formula & space group & theory & result & measured \\
\hline
AlCoB$_4$ & Cmmm & r²SCAN & ρ 4.40 g/cm3; E$_{hull}$ (compound itself excluded from the hull) 214 meV atom⁻¹; atomization energy per atom 5.46 eV per atom; N(E$_F$) 0.26 per eV per atom & - \\
B2 CuZr & - & r²SCAN & ρ 7.40 g/cm3; E$_{hull}$ (compound itself excluded from the hull) 46 meV atom⁻¹; atomization energy per atom 4.91 eV per atom; N(E$_F$) 0.52 per eV per atom & CuZr (amorphous, metallic glass): density 7.33 g/cm³ \\
Li2PtH2 & I4/mmm & r²SCAN & ρ 7.12 g/cm3; E$_{hull}$ (compound itself excluded from the hull) -29 meV atom⁻¹; atomization energy per atom 3.25 eV per atom; N(E$_F$) 0.09 per eV per atom & - \\
Fe$_2$Tb$_4$O$_9$ & P2$_1$/c & r²SCAN & ρ 6.94 g/cm3; E$_{hull}$ (compound itself excluded from the hull) 47 meV atom⁻¹ & - \\
InSbSeS$_2$ & P3m1 & optB86b-vdW & ρ 5.11 g/cm3; E$_{hull}$ (compound itself excluded from the hull) 40 meV atom⁻¹ & - \\
WTiO$_5$ & I4 & r2SCAN+U & ρ 5.68 g/cm3; E$_{hull}$ (compound itself excluded from the hull) 48 meV atom⁻¹ & - \\
Mo$_3$Ag$_2$O$_9$ & P-3m1 & r²SCAN & ρ 6.26 g/cm3; E$_{hull}$ (compound itself excluded from the hull) 99 meV atom⁻¹; atomization energy per atom 5.12 eV per atom; N(E$_F$) 0.19 per eV per atom & - \\
Cu$_{11}$Y$_6$O$_{24}$ & P-1 & r2SCAN+U & ρ 5.91 g/cm3; E$_{hull}$ (compound itself excluded from the hull) 43 meV atom⁻¹ & - \\
CaTa2O4 & Pbcm & r²SCAN & ρ 8.83 g/cm3; E$_{hull}$ (compound itself excluded from the hull) 54 meV atom⁻¹; atomization energy per atom 7.08 eV per atom & - \\
wurtzite boron phosphide & P6$_3$mc & r²SCAN & ρ 2.98 g/cm3; E$_{hull}$ (compound itself excluded from the hull) 14 meV atom⁻¹; atomization energy per atom 5.25 eV per atom & BP (F-43m): cohesive energy 5.04 eV per atom (heats of formation); BP (cubic, F-43m): density 2.97 g/cm³ \\
CaO (calcium oxide) & P6$_3$/mmc & r²SCAN & ρ 2.84 g/cm3; atomization energy per atom 5.58 eV per atom & CaO (Fm-3m): cohesive energy 1062.5 kJ/mol (298 K, enthalpy of atomisation at 298.15 K); CaO (lime, cubic, Fm-3m): density 3.4 g/cm³ \\
Cu6TaNbTe8 & F-43m & r²SCAN & ρ 6.57 g/cm3; E$_{hull}$ (compound itself excluded from the hull) 0 meV atom⁻¹; atomization energy per atom 3.84 eV per atom & - \\
Cs$_6$SBr & C2/m & optB86b-vdW & ρ 2.63 g/cm3; E$_{hull}$ (compound itself excluded from the hull) 73 meV atom⁻¹; N(E$_F$) 0.58 per eV per atom & - \\
Ag$_2$LiSb & Pmmn & r²SCAN & ρ 7.62 g/cm3; atomization energy per atom 2.71 eV per atom; N(E$_F$) 0.059 per eV per atom & - \\
ordered Sn$_{0.5}$Si$_{0.5}$As & P2/m & r²SCAN & ρ 3.26 g/cm3; E$_{hull}$ (compound itself excluded from the hull) 64 meV atom⁻¹; atomization energy per atom 3.44 eV per atom & - \\
In2GeSe & I-42d & r2SCAN+rVV10 & ρ 5.42 g/cm3; E$_{hull}$ (compound itself excluded from the hull) 15 meV atom⁻¹; atomization energy per atom 3.33 eV per atom & - \\
iseite (Mo$_3$Mn$_2$O$_8$) & - & r2SCAN+U & ρ 5.82 g/cm3; E$_{hull}$ (compound itself excluded from the hull) 72 meV atom⁻¹ & density 5.75 g/cm³ (pycnometry) \\
CH$_3$NH$_3$Na$_2$InSi(BF$_4$)$_2$F$_6$ & R3m & r2SCAN+rVV10 & ρ 2.60 g/cm3; atomization energy per atom 4.51 eV per atom & - \\
CaZr$_2$Ge$_2$O$_{12}$B$_2$ & R-3 & r²SCAN & ρ 4.65 g/cm3; E$_{hull}$ (compound itself excluded from the hull) 21 meV atom⁻¹; atomization energy per atom 6.39 eV per atom & - \\
PtNiCo & Imm2 & r²SCAN & ρ 13.96 g/cm3; E$_{hull}$ (compound itself excluded from the hull) 25 meV atom⁻¹; atomization energy per atom 5.12 eV per atom; N(E$_F$) 0.69 per eV per atom & - \\
As$_2$Se$_3$ (arsenic triselenide) & Cmcm & r²SCAN & ρ 4.44 g/cm3; E$_{hull}$ (compound itself excluded from the hull) 63 meV atom⁻¹; atomization energy per atom 2.74 eV per atom & As2Se3 (amorphous, glass): density 4.64 g/cm³; As2Se3 (phase not stated): cohesive energy 2.93 eV per atom (heats of formation) \\
Ir$_2$V$_2$Ge$_9$ & Imm2 & r²SCAN & ρ 7.29 g/cm3; E$_{hull}$ (compound itself excluded from the hull) 28 meV atom⁻¹; atomization energy per atom 4.73 eV per atom & - \\
PH$_7$ClF$_3$ & P1 & r2SCAN+rVV10 & ρ 1.67 g/cm3; E$_{hull}$ (compound itself excluded from the hull) 21 meV atom⁻¹; atomization energy per atom 2.97 eV per atom & - \\
NbZr$_2$B$_6$ & P6/mmm & r²SCAN & ρ 6.33 g/cm3; E$_{hull}$ (compound itself excluded from the hull) 7 meV atom⁻¹; atomization energy per atom 7.04 eV per atom; N(E$_F$) 0.22 per eV per atom & - \\